Simulation summary

Cu2Ga2Se3S (110) in C2, Se termination above Ga, from the bulk band edges by r2SCAN -> ionization potential (IP) 5.15 eV
Na3Ag3W2O6F6 in R-3, antisite O on the F sublattice by r²SCAN with HSE06 band edges (remark: further charges may be stable) -> number of unpaired electrons in the 0 charge state 1, number of unpaired electrons in the -1 charge state 0.00